Computed values

According to rev-vdW-DF2, the band of the O-H stretch of OH bonded to Si (one mode per cell) at the reacting site after the step O-HfCl3* + glycol → O-HfCl2(OCH2CH2OH)* + HCl (earlier: HfCl4 binds at O-H and loses Cl as HCl) on low-cristobalite SiO2(101) (single-silanol coverage: 4.9 nm⁻²) (cell covering 1.6 square nanometres) (remark: not checked against measurements; the product may have lower forms) has an absolute IR intensity A per cell (E-field perpendicular to the surface) of 5.8 km/mol.